Computed values

MgSnB<sub>2</sub>O<sub>6</sub> (R-3, #148)
functional: r2SCAN meta-GGA
E<sub>f</sub>: -2.52 eV atom⁻¹

NiTaGe (Pnma, #62), (210) slab
functional: RPBE
RPBE ΔE<sub>ads</sub>(*H): -0.61 eV
RPBE E<sub>ad</sub>(CO): -1.378 eV
ΔE(*H) − ΔE(*CO) (GGA-RPBE): 0.77 eV

Nb<sub>2</sub>Sr<sub>3</sub>O<sub>8</sub> (R-3m, #166), (10-11) slab
functional: r2SCAN meta-GGA
IP: 5.20 eV

Pt<sub>5</sub>MgAs (P4/mmm, #123)
functional: r2SCAN meta-GGA
E<sub>f</sub>: -0.54 eV atom⁻¹

CuBiS (Pnma, #62)
functional: r2SCAN meta-GGA
E<sub>f</sub>: -0.17 eV atom⁻¹

Th5Pd2 (C2/c)
functional: DFT-LDA
E<sub>f</sub>: -0.35 eV atom⁻¹

WAl<sub>7</sub>Y<sub>24</sub>O<sub>48</sub> (P1, #1)
functional: r2SCAN meta-GGA
average volume per atom: 13.2 Å³/atom

NiGaSn (F-43m)
functional: r2SCAN+rVV10
E<sub>f</sub>: -0.26 eV atom⁻¹

La3In5O12 (Ia-3d)
functional: HSE06+D3
magnetic moment: 0.00 μB/atom

SmRh$_{3}$C(2 1 1) (No. 221)
functional: r2SCAN meta-GGA
surface energy per unit area: 1.91 J m⁻²

MoTa<sub>4</sub>As<sub>4</sub> (I4/m, #87), (110) slab
functional: DFT (PBEsol)
vacuum work function: 3.86 eV

ordered Mg<sub>0.8</sub>Cd<sub>0.2</sub>Se (P3m1, #156), Na at the Cd position
functional: r2SCAN+rVV10, against HSE06's band edges
energy of the defect's acceptor level (E<sub>VBM</sub> = 0): 0.59 eV
depth of the deepest CTL from the closest band edge: 0.59 eV
defect emission peak energy: 1.14 eV
classical barrier for nonradiative carrier capture: 0.36 eV

GaNi<sub>2</sub>Pu (P6<sub>3</sub>/mmc, #194)
functional: r2SCAN+rVV10
mass per unit volume: 11.16 g/cm3
energy relative to competing phases: 46 meV atom⁻¹
cohesive energy E<sub>c</sub>: 4.53 eV atom⁻¹
density of states at the Fermi level: 1.00 per eV per atom

Ga<sub>2</sub>CoFe<sub>4</sub> (R-3m, #166), (01-18) slab
functional: r2SCAN meta-GGA
surface energy per unit area: 1.86 J m⁻²

Mo<sub>2</sub>Zn<sub>3</sub>O<sub>9</sub> (P2<sub>1</sub>/m, #11), (001) slab
functional: r2SCAN+U
surface energy per unit area: 0.50 J m⁻²

In<sub>2</sub>Hg<sub>3</sub>Se<sub>6</sub> (R3, #146)
functional: the study of doping limits (r2SCAN+rVV10, against HSE06's band edges)
E<sub>C</sub> − E<sub>F</sub> at the n-type doping limit: -0.18 eV
p-type Fermi level limit above E<sub>v</sub>: 0.69 eV
lower of the two doping limits, each measured into the gap from its band edge: -0.18 eV